{"compound": "amorphous In-Ga-Zn oxide (In:Ga:Zn = 5:1:3)", "system": "Zn atom (bonded to 4 O at 1.94 to 2.01 Å), defect-free, quenched sample 4", "method": "r2SCAN", "remark": "such values missed their lab check; a learned potential made the glass", "⁶⁷Zn NQCC (C_Q) [MHz]": 15.4, "ηQ": 0.11}
{"compound": "non-crystalline In-Zn oxide of metal composition In:Zn = 1:3", "system": "Zn atom (bonded to 4 O; 3.08 Å from the defect) at an O vacancy holding one H (charge -1; as H on metal; the missing O was bonded to 1 In and 3 Zn; nearest metals Zn at 1.5 Å, Zn at 1.8 Å, In at 2.0 Å, Zn at 2.5 Å and Zn at 3.1 Å)", "method": "LAK on r2SCAN geometries", "remark": "such values missed their lab check; a learned potential made the glass; it may ionize in a larger cell; metals trap two of the electrons, and in HSE06 such forms are almost never as stable as charge +1", "⁶⁷Zn NQCC (C_Q) [MHz]": 15.9}
{"compound": "non-crystalline In-Zn oxide of metal composition In:Zn = 2:1", "system": "Zn atom (bonded to 4 O; 3.77 Å from the defect) at interstitial H (charge -1; as H on metal; nearest metals Zn at 1.6 Å, Zn at 1.7 Å, In at 3.0 Å, Zn at 3.3 Å and In at 3.4 Å)", "method": "HSE06 on r2SCAN geometries", "remark": "such values missed their lab check; a learned potential made the glass; usually not the lowest form at this charge", "⁶⁷Zn NQCC (C_Q) [MHz]": 18.6}
{"compound": "low-density non-crystalline InGaZnO4 (mass density 4.75 g/cm³)", "system": "Zn atom (bonded to 3 O; to 4 O without the defect; 2.64 Å from the defect) at interstitial H (charge -1; as a hydroxyl; nearest metals Zn at 2.6 Å, In at 2.7 Å, Ga at 2.7 Å, Zn at 2.8 Å and Ga at 2.9 Å)", "method": "HSE06 on r2SCAN geometries", "remark": "such values missed their lab check; a learned potential made the glass; metals trap two of the electrons, and in HSE06 such forms are almost never as stable as charge +1; includes a lasting rearrangement of the glass; the sign means little, as η is near 1", "⁶⁷Zn NQCC (C_Q) [MHz]": 22.6}
{"compound": "amorphous In-Ga-Zn oxide (In:Ga:Zn = 1:1:4)", "system": "Zn atom (bonded to 4 O; 3.82 Å from the defect) at an O vacancy holding one H (charge -1; as H on metal; the missing O was bonded to 1 In, 1 Ga and 2 Zn; nearest metals Zn at 1.6 Å, In at 1.6 Å, Zn at 2.1 Å, Zn at 2.4 Å and Ga at 2.9 Å)", "method": "r2SCAN", "remark": "such values missed their lab check; a learned potential made the glass; it may ionize in a larger cell; metals trap two of the electrons, and in HSE06 such forms are almost never as stable as charge +1", "⁶⁷Zn NQCC (C_Q) [MHz]": -15.0, "ηQ": 0.67}
{"compound": "non-crystalline In–Ga–Zn oxide with [In]:[Ga]:[Zn] = 1:3:6", "system": "Zn atom (bonded to 5 O; 2.60 Å from the defect) at interstitial H (charge +1; as a hydroxyl; nearest metals Zn at 2.4 Å, Ga at 2.4 Å, Ga at 2.5 Å, Ga at 2.5 Å and Zn at 2.6 Å)", "method": "r2SCAN", "remark": "such values missed their lab check; a learned potential made the glass; includes a lasting rearrangement of the glass", "⁶⁷Zn NQCC (C_Q) [MHz]": 21.0, "ηQ": 0.70}
{"compound": "non-crystalline Ga-Zn oxide of metal composition Ga:Zn = 1:5", "system": "Zn atom (bonded to 4 O; 3.88 Å from the defect) (the lower in coupling of 2 such) at an O vacancy holding one H (charge -1; as H on metal; the missing O was bonded to 4 Zn; nearest metals Zn at 1.8 Å, Zn at 1.8 Å, Zn at 2.2 Å, Zn at 2.7 Å and Zn at 3.3 Å)", "method": "HSE06 on r2SCAN geometries", "remark": "such values missed their lab check; a learned potential made the glass; metals trap two of the electrons, and in HSE06 such forms are almost never as stable as charge +1", "⁶⁷Zn NQCC (C_Q) [MHz]": -14.6}
{"compound": "amorphous In-Ga-Zn oxide (In:Ga:Zn = 5:1:6)", "system": "Zn atom (bonded to 4 O; 2.24 Å from the defect) at an O vacancy holding one H (charge -1; as H on metal; the missing O was bonded to 1 In and 3 Zn; nearest metals Zn at 1.6 Å, Zn at 1.8 Å, In at 2.0 Å, Zn at 2.2 Å and Zn at 3.1 Å)", "method": "r2SCAN", "remark": "such values missed their lab check; a learned potential made the glass; it may ionize in a larger cell; metals trap two of the electrons, and in HSE06 such forms are almost never as stable as charge +1", "⁶⁷Zn NQCC (C_Q) [MHz]": -28.3, "ηQ": 0.62}
{"compound": "non-crystalline In–Ga–Zn oxide with [In]:[Ga]:[Zn] = 4:2:3", "system": "Zn atom (bonded to 4 O; 2.50 Å from the defect) at interstitial H (charge +1; as a hydroxyl; nearest metals Zn at 2.4 Å, In at 2.5 Å, Zn at 2.5 Å, In at 2.6 Å and In at 2.6 Å)", "method": "r2SCAN", "remark": "such values missed their lab check; a learned potential made the glass", "⁶⁷Zn NQCC (C_Q) [MHz]": 16.5, "ηQ": 0.26}
{"compound": "non-crystalline In-Zn oxide of metal composition In:Zn = 1:1", "system": "Zn atom (bonded to 4 O; 3.55 Å from the defect) at an O vacancy (charge 0; the missing O was bonded to 1 In and 3 Zn; nearest metals In at 1.5 Å, Zn at 1.7 Å, Zn at 2.4 Å, Zn at 2.4 Å and In at 3.4 Å)", "method": "HSE06 on r2SCAN geometries", "remark": "such values missed their lab check; a learned potential made the glass", "⁶⁷Zn NQCC (C_Q) [MHz]": 20.8}
{"compound": "amorphous In-Ga-Zn oxide (In:Ga:Zn = 2:1:2)", "system": "Zn atom (bonded to 5 O; 2.66 Å from the defect) at interstitial H (charge -1; as a hydroxyl; nearest metals Ga at 2.3 Å, In at 2.4 Å, Zn at 2.7 Å, In at 2.7 Å and Zn at 2.8 Å)", "method": "HSE06 on r2SCAN geometries", "remark": "such values missed their lab check; a learned potential made the glass; it may ionize in a larger cell; metals trap two of the electrons, and in HSE06 such forms are almost never as stable as charge +1", "⁶⁷Zn NQCC (C_Q) [MHz]": -17.8}
{"compound": "non-crystalline Ga-Zn oxide of metal composition Ga:Zn = 1:2", "system": "Zn atom (bonded to 4 O; 2.51 Å from the defect) at interstitial H (charge +1; as a hydroxyl; nearest metals Ga at 2.4 Å, Zn at 2.5 Å, Zn at 2.6 Å, Ga at 2.8 Å and Zn at 3.1 Å)", "method": "HSE06 on r2SCAN geometries", "remark": "such values missed their lab check; a learned potential made the glass", "⁶⁷Zn NQCC (C_Q) [MHz]": -19.2}
{"compound": "non-crystalline In–Ga–Zn oxide with [In]:[Ga]:[Zn] = 3:1:2", "system": "Zn atom (neighbours O at 1.89, 1.97 and 2.07 Å; H at 1.62 Å; nearest metal Zn at 2.62 Å; 1.62 Å from the defect) at an O vacancy holding two H (charge 0; as two H on metals; the missing O was bonded to 2 In, 1 Ga and 1 Zn; nearest metals In at 2.1 Å, In at 2.1 Å, Ga at 2.3 Å, Zn at 2.8 Å and Ga at 3.3 Å)", "method": "LAK on r2SCAN geometries", "remark": "such values missed their lab check; a learned potential made the glass; includes a lasting rearrangement of the glass", "⁶⁷Zn NQCC (C_Q) [MHz]": 36.1, "ηQ": 0.24}
{"compound": "non-crystalline In–Ga–Zn oxide with [In]:[Ga]:[Zn] = 1:1:2", "system": "Zn atom (bonded to 4 O; 3.64 Å from the defect) at interstitial H (charge +1; as a hydroxyl; nearest metals Zn at 2.3 Å, In at 2.6 Å, In at 2.8 Å, Ga at 2.8 Å and Zn at 3.3 Å)", "method": "HSE06 on r2SCAN geometries", "remark": "such values missed their lab check; a learned potential made the glass; the sign means little, as η is near 1", "⁶⁷Zn NQCC (C_Q) [MHz]": -23.7}
{"compound": "non-crystalline In–Ga–Zn oxide with [In]:[Ga]:[Zn] = 2:1:1", "system": "Zn atom (neighbours O at 1.98, 2.00 and 2.01 Å; H at 1.64 Å; nearest metal Zn at 2.96 Å; 1.64 Å from the defect) at interstitial H (charge -1; as H on metal; nearest metals Zn at 1.6 Å, In at 2.0 Å, In at 2.4 Å, Zn at 2.8 Å and Ga at 3.7 Å)", "method": "LAK on r2SCAN geometries", "remark": "such values missed their lab check; a learned potential made the glass; usually not the lowest form at this charge; includes a lasting rearrangement of the glass", "⁶⁷Zn NQCC (C_Q) [MHz]": 13.0, "ηQ": 0.26}
{"compound": "non-crystalline In-Zn oxide of metal composition In:Zn = 1:2", "system": "Zn atom (bonded to 4 O; 2.71 Å from the defect) at interstitial H (charge -1; as a hydroxyl; nearest metals Zn at 2.5 Å, Zn at 2.5 Å, Zn at 2.7 Å, In at 2.9 Å and Zn at 3.1 Å)", "method": "LAK on r2SCAN geometries", "remark": "such values missed their lab check; a learned potential made the glass; it may ionize in a larger cell; metals trap two of the electrons, and in HSE06 such forms are almost never as stable as charge +1; includes a lasting rearrangement of the glass", "⁶⁷Zn NQCC (C_Q) [MHz]": -22.5}
{"compound": "non-crystalline In–Ga–Zn oxide with [In]:[Ga]:[Zn] = 2:1:3", "system": "Zn atom (bonded to 3 O; 3.29 Å from the defect) at interstitial H (charge -1; as H on metal; nearest metals In at 1.8 Å, In at 2.5 Å, In at 2.9 Å, In at 3.2 Å and Zn at 3.3 Å)", "method": "r2SCAN", "remark": "such values missed their lab check; a learned potential made the glass; usually not the lowest form at this charge", "⁶⁷Zn NQCC (C_Q) [MHz]": 48.8, "ηQ": 0.71}
{"compound": "non-crystalline In–Ga–Zn oxide with [In]:[Ga]:[Zn] = 2:2:1", "system": "Zn atom (bonded to 4 O at 1.90 to 2.01 Å), pristine structure from quench run 2", "method": "HSE06 on r2SCAN geometries", "remark": "such values missed their lab check; a learned potential made the glass", "⁶⁷Zn NQCC (C_Q) [MHz]": 25.9}